Calculated properties

AlH2 adsorbed on IrAl(110) exposing both Al and Ir atoms; rev-vdW-DF2 (remark: a bond is so stretched that an adsorbate may be little more than its pieces); minimum adsorbate–surface Al–Ir distance 2.40 Å; shortest Al_ads–Al_surf distance 2.94 Å; minimum adsorbate–surface H–Ir distance 1.64 Å; aluminum–hydrogen bond length in the adsorbate 1.58 Å